Compound, Case, Functional, Remark, ΔE_B(Ru 3d5/2) relative to the substrate line [eV]
bare RuAl(110), "surface Ru atom (bonded to 6 Al and 4 Ru, and to C of the adsorbate; 0.1 Å above the adsorbate-free surface's top heavy atom) beside intact adsorbed CO, coverage 1.00 per nm²", RPBE ΔSCF on r²SCAN+rVV10 geometries, "its lab check passed, but had no case like this", 0.55